Simulation summary

At the PBE0-D3(BJ) level, the gas-phase reaction BBr3(SMe2) → BBr3 + Me2S shows a B-S distance to the leaving ligand in the reactant of 1.964 Å, a total Wiberg-Mayer bond order to the leaving ligand of 0.81, a relaxed force constant of the bond that breaks of 138 N/m, a Bader charge on the leaving ligand in the reactant of 0.16 e and an electronic dissociation energy to unrelaxed fragments of 189 kJ/mol.